[r²SCAN] NaCdSb (sodium cadmium antimonide) (space group #62), neutral antisite Cd on the Na sublattice, 24 atoms per supercell: mean outward shift of the defect site's first shell of neighbours = -0.009 Å, largest shift of a host atom = 0.200 Å
[r²SCAN] chalcopyrite cadmium germanium diarsenide: elastic constant C44 = 41.83 GPa, Poisson's ratio (Hill average) = 0.285, longitudinal speed of sound in a polycrystal = 4.319 km/s, transverse speed of sound in a polycrystal = 2.370 km/s, elastic Debye temperature = 267.9 K [expt.: C44 = 43.2 GPa (single crystal), Poisson's ratio = 0.32, longitudinal speed of sound = 3.78 km/s, Debye temperature = 241 K (chalcopyrite, calorimetric, 0 K value, low-temperature specific heat)]
[GGA-PBEsol] ordered Sr3Mg0.5Cd0.5IrO6 (space group #155): net magnetic moment = 0.09 μB per atom
[GGA-PBE] zircon gadolinium orthovanadate (110) surface, d_slab = 7.7 Å: mean distance to the nearest neighbour = 1.826 Å, distance between the film's outermost nuclei = 7.085 Å, shortest distance between two atoms = 1.710 Å
[optB86b-vdW] distrontium copper trioxide (Sr2CuO3) (space group #71), (001)-oriented surface, d_slab = 6.3 Å (remark: doubtful): density of states within about 0.2 eV of the Fermi level = 0.112 states/eV per atom
[GGA-PBEsol] O3-potassium chromium disulfide, Na substituting for K, 1 of 7 replaced: calculated widest gap near the Fermi level = 0.933 eV, calculated gap between filled and empty levels = 0.933 eV
[HSE06@PBE] disodium sulfide (Na2S), (111)-oriented film, ≈11 Å thick, Na → Li substitution at the outermost Na sites: calculated smallest direct gap = 3.722 eV
[PBE+D3] K4ZnP2 (potassium zinc phosphide) (space group #166), (11-20)-oriented surface, d_slab = 8.5 Å (remark: doubtful: it includes the strain energy of another functional's geometry): surface energy = 0.42 J/m²
[AM05] nickel monosilicide (NiSi) (space group #59), (010)-oriented surface, d_slab = 8.2 Å: surface energy = 2.12 J/m²
[GGA-PBE] TiFeB2 (titanium iron boride) (space group #31), neutral B vacancy defect (9-fold site), 32 atoms per supercell (remark: not the ground state): largest shift of a host atom = 0.062 Å
[r²SCAN] HfWO5 (hafnium tungsten oxide) (space group #6), N substituting for O (site 4 of 5), N doping level: 5%: lattice constant a = 3.918 Å, lattice constant b = 3.797 Å, lattice constant c = 6.541 Å, mean distance from the doped site to its 3 nearest neighbours = 2.071 Å, change in volume per atom = 1.353 %
[WC] hcp aluminium (10-10) surface (space group #194), d_slab = 14.8 Å: density of states within about 0.4 eV of the Fermi level = 0.440 states/eV per atom
[r²SCAN] WSnTeSe3 (space group #12): density of states within about 0.4 eV of the Fermi level = 0.422 states/eV per atom
[PBE0@PBE] ordered Al0.25In0.75Se (space group #1), 2D slab, 1 ML: calculated smallest direct gap = 3.430 eV
[rVV10] Mg5CdPb6O12 (space group I4mm): mean electron effective mass = 0.35 electron masses
[PBE+D3(BJ)] Ga2AlP2As (space group P3m1), (11-20) surface, 7.9 Å film: electron affinity = 4.18 eV